Calculated properties

solid Fe(C7H7O)2 (C7H7O has SMILES CC([O-])=C1C=CC=C1), molecular crystal, space group P21/c, Z = 4 in the primitive cell by rev-vdW-DF2 → mean Fe-C bond length 2.038 Å, shortest intermolecular O-H contact 2.37 Å, shortest intermolecular C-C contact 3.31 Å, shortest intermolecular H-H contact 2.21 Å, shortest intermolecular Fe-C contact 4.39 Å
NH adsorbed on β-Si3N4(0001) with 6.0 NH2 and 6.0 NH per nm², undissociated, 0.67 molecules/nm² by r2SCAN+rVV10 (remark: at best metastable, as a reacted form is lower in r2SCAN+rVV10) → shortest bond from adsorbate N to surface N 1.46 Å, shortest hydrogen bond (N-H···N, from the surface's H to the acceptor) 1.77 Å, largest change in N-H bond length on adsorption -0.020 Å
gas-phase reaction ZrCl4(PH3) → ZrCl4 + PH3 by a collision-limit estimate on PBE0-D3(BJ) (remark: not checked against measurements) → log10 of an upper bound on the high-pressure rate constant in s⁻¹ (200 °C) 11.9, log10 of an upper bound on the high-pressure rate constant in s⁻¹ (300 °C) 12.7
EtCp* + O* → cyclo[C(CHCH3)CHCHCHCH]* + OH* on Mo(110) by rev-vdW-DF2 → C-H distance in the transition state (breaking bond) 1.59 Å, H-O distance in the transition state (forming bond) 1.18 Å, magnitude of the transition state's imaginary frequency (rigid slab) 1153 cm-1, net Bader charge on the adsorbate in the transition state -1.86 e, zero-point correction to the forward barrier -0.18 eV
SiMe3(NMe2) adsorbed on amorphous HfO2 with 6.7 OH per nm², undissociated, 0.84 molecules/nm² by ωB97M-V//r2SCAN+rVV10 (remark: not checked against measurements; one small patch, and a learned potential made the glass) → adsorption energy (negative if bound) -1.32 eV
threefold-coordinated N with a dangling bond (bonded to two Ga and one Al) near Si3N4/Al0.25Ga0.75N interfaces on polar Al0.25Ga0.75N faces, 1.1 Å from the Si3N4/N-face Al0.25Ga0.75N(000-1) interface (interface 2), on the Al0.25Ga0.75N side by TASK (remark: one site in one model; the same calculation in HSE06 failed its lab check on Si and SiC) → transition level above valence band of Al0.25Ga0.75N (0/-1) 0.98 eV
free pair of neutral nickel and germanium atoms, lowest-energy electronic solution found, vs. two non-interacting atoms by scalar-relativistic LDA (remark: not checked against measurements) → interaction energy (2 Å apart) -4.541 eV
gas-phase DI channel e⁻ + OsOF2 → 2e⁻ + OsOF⁺ + F by r2SCAN-D4//ωB97X-D3(BJ) (remark: not checked against measurements; a ground state's spin is unsure) → thermochemical threshold energy at 0 K 14.48 eV